Within DFT-r2SCAN, Ag₃ScF₂Cl₄ (space group I4/mmm, tetragonal) (cell parameters taken from Na₃ScF₂Cl₄) is found to have a calculated direct gap E_g,dir of 3.184 eV.

CaAl2HfO6 (space group P4/mmm) (on the lattice of SrAl2HfO6) was studied in HSE06@PBE, where its calculated direct gap E_g,dir equals 4.710 eV.

Within PBEsol0, SnGe₃S₂Se₂ (space group Pm, monoclinic) ([010] axis strained uniaxially by -1.2%) is found to have a calculated direct gap E_g,dir of 2.317 eV.

An ultrathin sheet of BiSbSe₃ was studied in DFT-PBE, where its calculated direct gap E_g,dir equals 0.918 eV.

Within HSE06@PBE, InGaAl₂P₄ (space group Pm, monoclinic) (uniaxial [010] strain of +1.5%, laterally clamped) is found to have a calculated direct gap E_g,dir of 2.180 eV.

Within GW (G0W0@PBE), Ga₂BAs₃ (space group Imm2, orthorhombic) is found to have a calculated direct gap E_g,dir of 1.265 eV.

Li₃SI (space group R3, rhombohedral) was studied in PBE+D3(BJ), where its calculated direct gap E_g,dir equals 3.501 eV.

Within PBE0@PBE, ordered W₀.₂₅Mo₀.₇₅S₂ (space group P-6m2, hexagonal) is found to have a calculated direct gap E_g,dir of 2.943 eV.